{"formula": "InGaZnO4 (amorphous, low density, 4.75 g/cm³)", "case": "Ga atom (bonded to 4 O at 1.81 to 1.91 Å) (the 2nd highest in coupling of 3 such), defect-free quenched configuration #6", "xc": "r2SCAN with semicore states", "remark": "such values missed their lab check; a learned potential made the glass; the sign means little, as η is near 1", "⁷¹Ga quadrupolar coupling constant C_Q [MHz]": -16.4}
{"formula": "non-crystalline In–Ga–Zn oxide with [In]:[Ga]:[Zn] = 2:1:1", "case": "Ga atom (neighbours O at 1.78, 1.84 and 1.89 Å; H at 1.71 Å; nearest metal Zn at 2.98 Å; 1.71 Å from the defect) at an O vacancy holding one H (charge -1; as H on metal; the missing O was bonded to 1 In and 2 Ga; nearest metals Ga at 1.9 Å, In at 2.0 Å, Ga at 2.7 Å, Zn at 3.1 Å and Zn at 3.3 Å)", "xc": "LAK on r2SCAN geometries", "remark": "such values missed their lab check; a learned potential made the glass; it may ionize in a larger cell; metals trap two of the electrons, and in HSE06 such forms are almost never as stable as charge +1", "⁷¹Ga quadrupolar coupling constant C_Q [MHz]": -23.4, "asymmetry parameter of the nuclear quadrupole interaction": 0.55}
{"formula": "amorphous In-Ga-Zn oxide (In:Ga:Zn = 2:2:1)", "case": "Ga atom (neighbours O at 1.86, 1.88 and 1.90 Å; H at 1.58 Å; nearest metal Zn at 3.08 Å; 1.58 Å from the defect) at interstitial H (charge -1; as H on metal; nearest metals Ga at 1.6 Å, In at 2.5 Å, Zn at 3.3 Å, Zn at 3.3 Å and In at 3.3 Å)", "xc": "r2SCAN", "remark": "such values missed their lab check; a learned potential made the glass; usually not the lowest form at this charge", "⁷¹Ga quadrupolar coupling constant C_Q [MHz]": -15.3, "asymmetry parameter of the nuclear quadrupole interaction": 0.40}
{"formula": "non-crystalline In–Ga–Zn oxide with [In]:[Ga]:[Zn] = 1:4:1", "case": "Ga atom (bonded to 5 O; 3.78 Å from the defect) at interstitial H (charge -1; as a hydroxyl; nearest metals Ga at 2.4 Å, Ga at 2.5 Å, In at 2.6 Å, Ga at 2.7 Å and In at 2.9 Å)", "xc": "r2SCAN", "remark": "such values missed their lab check; a learned potential made the glass; metals trap two of the electrons, and in HSE06 such forms are almost never as stable as charge +1; includes a lasting rearrangement of the glass", "⁷¹Ga quadrupolar coupling constant C_Q [MHz]": 18.5, "asymmetry parameter of the nuclear quadrupole interaction": 0.72}
{"formula": "Ga2O3 (amorphous)", "case": "Ga atom (bonded to 4 O; 2.46 Å from the defect) at interstitial H (charge -1; as H on metal; nearest metals Ga at 1.6 Å, Ga at 2.2 Å, Ga at 2.5 Å, Ga at 2.6 Å and Ga at 3.2 Å)", "xc": "HSE06 on r2SCAN geometries", "remark": "such values missed their lab check; a learned potential made the glass; usually not the lowest form at this charge; includes a lasting rearrangement of the glass", "⁷¹Ga quadrupolar coupling constant C_Q [MHz]": 24.2}
{"formula": "non-crystalline In–Ga–Zn oxide with [In]:[Ga]:[Zn] = 1:2:1", "case": "Ga atom (bonded to 4 O; to 5 O without the defect; 2.61 Å from the defect) at interstitial H (charge -1; as a hydroxyl; nearest metals Ga at 2.5 Å, Ga at 2.6 Å, Ga at 2.6 Å, In at 2.7 Å and Ga at 3.4 Å)", "xc": "LAK on r2SCAN geometries", "remark": "such values missed their lab check; a learned potential made the glass; metals trap two of the electrons, and in HSE06 such forms are almost never as stable as charge +1; includes a lasting rearrangement of the glass", "⁷¹Ga quadrupolar coupling constant C_Q [MHz]": 11.1}
{"formula": "amorphous In-Ga-Zn oxide (In:Ga:Zn = 5:1:3)", "case": "Ga atom (bonded to 4 O; 3.20 Å from the defect) at an O vacancy (charge 0; the missing O was bonded to 2 In and 2 Zn; nearest metals Zn at 1.7 Å, Zn at 1.8 Å, In at 2.4 Å, In at 2.7 Å and Zn at 2.7 Å)", "xc": "r2SCAN", "remark": "such values missed their lab check; a learned potential made the glass", "⁷¹Ga quadrupolar coupling constant C_Q [MHz]": 12.4, "asymmetry parameter of the nuclear quadrupole interaction": 0.56}
{"formula": "amorphous In-Ga-Zn oxide (In:Ga:Zn = 2:3:1)", "case": "Ga atom (bonded to 4 O; 3.46 Å from the defect) at an O vacancy (charge +2; the missing O was bonded to 1 In, 1 Ga and 1 Zn; nearest metals In at 2.8 Å, Zn at 2.9 Å, Ga at 3.1 Å, In at 3.3 Å and Ga at 3.5 Å)", "xc": "r2SCAN", "remark": "such values missed their lab check; a learned potential made the glass; includes a lasting rearrangement of the glass", "⁷¹Ga quadrupolar coupling constant C_Q [MHz]": -10.3, "asymmetry parameter of the nuclear quadrupole interaction": 0.89}